Calculated properties

Q: What does DFT (LDA) give for a two-dimensional crystal of S2Zr?
A: The CBM depth below vacuum is 5.53 eV.

Task: estimate the HSE06@PBE result for a two-dimensional crystal of MoS2Se6W3 (remark: doubtful).
Answer: CBM depth below vacuum 3.48 eV

Q: What does PW91 give for a two-dimensional crystal of O4PbS (at the lattice parameters of SnSO4)?
A: The CBM depth below vacuum is 3.47 eV.

Q: What does revPBE give for a sheet of WMoS4?
A: The CBM depth below vacuum is 4.11 eV.

Task: estimate the DFT (PBE) result for a two-dimensional crystal of BiSb3Se4Te2.
Answer: CBM depth below vacuum 4.79 eV

Q: What does DFT (PBEsol) give for a two-dimensional crystal of MoS2?
A: The CBM depth below vacuum is 4.18 eV.

Q: What does DFT (LDA) give for a two-dimensional crystal of O2PbSn?
A: The CBM depth below vacuum is 2.48 eV.

Q: What does PW91 give for a two-dimensional crystal of AsSbSeTe2 (remark: doubtful)?
A: The CBM depth below vacuum is 4.37 eV.